Computed values

When GaAs (F-43m) with Si on 3.12% of the Ga sites (6.9×10²⁰ cm⁻³) (periodic array of neutral dopants, at the undoped r2SCAN lattice, site symmetry -43m) is calculated with DFT (r2SCAN) (remark: not checked against measurements), the mean nearest-neighbour distance of silicon is 2.401 Å, the magnitude of the Si off-centring from the lattice site is 0.00 Å and the mean NN distance dNN of the replaced atom (undoped host) is 2.454 Å. We ran DFT (r2SCAN) on InGaZnO₄:Si (R3m, 25% substitution on the In site, [Si] = 3.1×10²¹ cm⁻³) (crystal with Ga and Zn in separate layers, periodic array of neutral dopants, at the undoped r2SCAN lattice, site symmetry 3m) (remark: not checked against measurements) and found that its mean nearest-neighbour distance of silicon is 1.871 Å, its shortest distance from Si to an atom in its first coordination shell is 1.866 Å, its longest Si nearest-neighbor bond length is 1.876 Å, its magnitude of the Si off-centring from the lattice site is 0.02 Å and its mean NN distance dNN of the replaced atom (undoped host) is 2.188 Å. We ran DFT (r2SCAN) on InP (F-43m) with Si on 1.56% of the In sites (3.1×10²⁰ cm⁻³) (periodic array of neutral dopants, at the undoped r2SCAN+rVV10 lattice, site symmetry -43m) (remark: not checked against measurements) and found that its mean nearest-neighbour distance of silicon is 2.309 Å, its magnitude of the Si off-centring from the lattice site is 0.00 Å and its mean NN distance dNN of the replaced atom (undoped host) is 2.549 Å. When the Ia-3 phase of In₂O₃ with silicon incorporated at 3.12% of its indium sites (9.5×10²⁰ dopants per cm³) (periodic array of neutral dopants, site beside 6 O, at the undoped r2SCAN lattice, site symmetry -3) is calculated with DFT (r2SCAN) (remark: not checked against measurements; another form is close in energy, and other methods may prefer it), the mean nearest-neighbour distance of silicon is 1.862 Å, the magnitude of the Si off-centring from the lattice site is 0.00 Å, the mean NN distance dNN of the replaced atom (undoped host) is 2.183 Å, the mean linear strain ε_lin if the fixed-cell constraint were released is -0.357 %, the doping-induced linear strain coefficient β (ε = βN) is -3.74 Å³ and the calculated ΔEg from dopant-induced strain only is 0.061 eV. When InAs (F-43m) with Si on 1.56% of the In sites (2.8×10²⁰ cm⁻³) (periodic array of neutral dopants, at the undoped r2SCAN+rVV10 lattice, site symmetry -43m) is calculated with DFT (r2SCAN) (remark: not checked against measurements), the mean nearest-neighbour distance of silicon is 2.418 Å, the magnitude of the Si off-centring from the lattice site is 0.00 Å and the mean NN distance dNN of the replaced atom (undoped host) is 2.634 Å.